Crystal & Symmetry & Functional & Remark & Energy of mixing ΔE_mix (reference states: GaGeSe and AlGeSe, both in space group R3̄m) [meV/atom] \\
\hline
Al₃GaGe₄Se₄ & Pm & HSE06+D3(BJ) & doubtful: it includes the strain energy of another functional's geometry & -1.715 \\